DFT results

yttrium oxybromide (P4/nmm), at the lattice parameters of LaOBr by Hartree-Fock+SOC → theoretical smallest direct gap 11.77 eV
WMoBaK2O8 (R3m) by HISS → volume 17.4 Å³ per atom
Nb2Ta2AsN3 (Pmm2), (001) in-plane biaxial strain of +1.6%, no out-of-plane cell relaxation by BEEF-vdW → theoretical smallest direct gap 0.339 eV
Ni9PtMn2 (P-3m1) by r2SCAN+rVV10 (remark: doubtful: it includes the strain energy of another functional's geometry) → energy of mixing from MnNi3 and PtNi3 in the Pm-3m structure 16.21 meV/atom